DFT results

aqueous [Zn(C3H4N2)(H2O)5]²⁺, octahedral, singlet, ligand bound by 1 ring N, protonated at ring N; ligand, in any protonation state: pyrazole; B3LYP-D4/C-PCM with 12 explicit outer waters; mean bond length from Zn to the ligand's ring N: 2.077 Å; mean bond length from Zn to water: 2.163 Å; number of hydrogen bonds donated to the outer waters: 9; number of hydrogen bonds accepted from the outer waters: 2